DFT results

Crystal & Case & Theory & Remark & Molecular adsorption energy (negative if bound) [eV] \\
\hline
clean (110) facet of W & bis(ethylcyclopentadienyl)ruthenium adsorbed on a full inhibitor layer of ethanol (bound by EtOH → C2H5O* + ½ H2; 6.7 per nm²), less one molecule per cell,, lateral cell area: 1.48 nm² & optB88-vdW//r2SCAN+rVV10 & not checked against measurements; the reference layer relaxed to a lower form & -0.75 \\